{"compound": "gas-phase reaction Sn(OiPr)4 + NH3 → Sn(NH2)(OiPr)3 + iPrOH", "method": "ωB97M(2)//PBE0-D3(BJ)", "remark": "not checked against measurements", "reaction enthalpy at 298 K [kJ/mol]": 31.5}
{"compound": "hydrogen-passivated silicon (001) 2×1 surface having SB steps without rebonded edge atoms", "system": "reaction Ge2H6(g) + H* → GeH3* + GeH4(g) (exchange with a surface group; the molecule's Ge atom gives one of its own H atoms to the leaving group, and takes the surface's) at a surface Si atom at a step's edge, 4.73 nm² cell", "method": "r2SCAN+rVV10", "zero-point correction to the activation barrier (from the adsorbed state) [eV]": -0.08, "zero-point correction to the transition-state energy (relative to the separated reactants) [eV]": -0.06, "zero-point correction to the adsorption energy before reaction [eV]": 0.02, "zero-point correction to the reaction energy (from the separated reactants to the separated products) [eV]": -0.01}